{"formula": "TaWS₄", "case": "two-dimensional (2D) nanosheet, ε_biax = +3.6% in plane", "xc": "DFT-PBE", "density of states within about 0.2 eV of the Fermi level [states/eV per atom]": 0.365, "energy relative to the unstrained cell [meV/atom]": 38.07, "mean in-plane stress, positive in tension [N/m]": 5.098}
{"formula": "CoMo", "sg": "Pm-3m", "xc": "DFT-PBE", "density of states within about 0.2 eV of the Fermi level [states/eV per atom]": 1.422, "spin polarisation near the Fermi level [%]": -18.42, "largest spin moment on one atom [μB]": 1.548}
{"formula": "ZnTiAg₂", "sg": "Fm3̄m, no. 225", "xc": "DFT (LDA)", "density of states within about 0.2 eV of the Fermi level [states/eV per atom]": 0.460, "mean Fermi velocity [10⁵ m/s]": 4.328}
{"formula": "R8 germanium", "case": "under biaxial strain of +3% in the (0001) plane, other dimensions fixed", "xc": "DFT-PBE", "density of states within about 0.2 eV of the Fermi level [states/eV per atom]": 0.160, "energy relative to the unstrained cell [meV/atom]": 16.61, "mean in-plane stress, positive in tension [GPa]": 3.783}